{"formula": "breaking of the Si-N bond of the SiN_x model cluster Si(NH2)2(OH)-NH2 by the H3PO4/H3O⁺ pair in water", "case": "explicit solvation by 3 extra waters, 1 molar etchant in preassociated form, associative channel", "xc": "r2SCAN-D4/SMD//B3LYP-D4", "remark": "this method missed its lab check", "G(INT4, adduct) − G(separated reactants) at 25 °C [kJ mol⁻¹]": -145.4, "free energy of TS5 (Si-N bond breaking) at 25 °C with respect to the separated reactants [kJ mol⁻¹]": -102.9, "Gibbs free energy of the product complex relative to the separated reactants at 25 °C [kJ mol⁻¹]": -183.1}
{"formula": "the aqueous cleavage of the Si-H bond of SiF3-H by HF2⁻ with NH4⁺", "case": "3 further explicit waters, etchant at 1 mol/L, its parts already together, associative path", "xc": "ωB97M-V/C-PCM//B3LYP-D4", "remark": "this method missed its lab check", "G(INT4, adduct) − G(separated reactants) at 25 °C [kJ mol⁻¹]": 3.8, "Gibbs energy of the fifth transition state relative to the separated reactants (Si-H breaks and H transfer, 25 °C) [kJ/mol]": 11.9, "Gibbs free energy of the product complex relative to the separated reactants at 25 °C [kJ mol⁻¹]": -121.9}